Computed values

## Zn2InSb2 (I4/mmm, tetragonal), (110) in-plane biaxial strain of -2.4%
r²SCAN results
average volume per atom: 25.0 Å³ per atom

## C7H8N4Se (P21)
DSH results
calculated Eg: 4.52 eV

## MnFe3 (Pmma), +4.5% uniaxial strain along [100], other dimensions held
r²SCAN results
magnetic moment: 2.83 Bohr magnetons per atom

## C2Cl16Si6 (P-1, triclinic), at 1.5 GPa
HSE06+D3 results
remark: doubtful
CBM effective mass: 1.17 m₀

## U2PN2 (I4/mmm, tetragonal)
DFT-LDA results
remark: doubtful
formation enthalpy: -1.36 eV per atom

## InPS2Se2 (P1, triclinic)
rev-vdW-DF2 results
CBM effective mass: 0.25 m₀

## La2TaNbO8 (P2, monoclinic), shear strain of +0.75% between the [100] and [010] directions
GGA-PBEsol results
CBM effective mass: 2.31 m₀

## Ca3IrO6 (Fm-3m)
MN15-L results
magnetic moment: 0.30 Bohr magnetons per atom

## Re2Ir3Zn (P4/mmm, tetragonal)
DFT-LDA results
DOS within ~0.2 eV of EF: 0.663 states/eV per atom

## BeMg3S4 (I-42m, tetragonal), at the lattice parameters of BeCd3S4
GGA-PBEsol results
CBM effective mass: 0.25 m₀

## Zr2GaSe4 (P2/m, monoclinic)
MACE-MPA-0 (machine-learned potential) results
formation enthalpy: -1.12 eV per atom

## TlMnF6 (R-3, rhombohedral)
GGA-PBEsol results
average volume per atom: 15.0 Å³ per atom

## Sr2PbSb2 (Cmc21, orthorhombic)
r²SCAN results
remark: without LO-TO splitting
ω_max(Γ): 144 1/cm

## CaCdCu4O6 (P21/m, monoclinic)
GGA-PBEsol results
frequency of the lowest Γ-point optical mode (negative values denote imaginary frequencies): 68.48 1/cm

## CuCoRhF6 (P312, trigonal)
PET-OMat-S (machine-learned potential) results
remark: without LO-TO splitting
ω_max(Γ): 439 1/cm

## Al3Sc2In2N7 (I4/mmm), -0.75% biaxial strain in the (001) plane
r²SCAN results
directionally averaged hole effective mass (harmonic mean): 0.535 m₀
elastic strain energy: 1.542 meV atom⁻¹
⟨σ∥⟩ (tension positive): -2.920 GPa

## YScTl2S4 (P2/m, monoclinic)
PET-OMAD-S (machine-learned potential) results
bulk elastic modulus: 53 GPa

## calcite-type InBO3, ε_[1-100] = -2%, uniaxial
r²SCAN results
mean transverse normal strain: 0.733 %

## ordered InP0.875Sb0.125 (P-4m2, tetragonal)
GW (G₀W₀@HSE06) results
calculated min. direct gap: 1.076 eV

## CuGa2Te4 (Ama2, orthorhombic)
MACE-MPA-0 (machine-learned potential) results
formation enthalpy: -0.28 eV per atom

## FePd8 (I4/mmm)
EAM (force field) results
Voigt–Reuss–Hill shear modulus: 53.98 GPa
VRH Young's modulus: 148.4 GPa
elastic stiffness coefficient c11: 285.8 GPa
elastic stiffness coefficient c12: 129.7 GPa
elastic stiffness coefficient c13: 177.2 GPa
elastic stiffness coefficient c33: 240.5 GPa

## SnGeSc4Se8 (R3m, rhombohedral)
HSE results
average volume per atom: 26.7 Å³ per atom

## ZrRuCoMg (F-43m, cubic)
GGA-PBEsol results
average volume per atom: 15.0 Å³ per atom

## CaMgO4 (P21/c, monoclinic), P-1 ordering, 67% unlike pairs
HSE results
calculated Eg: 5.88 eV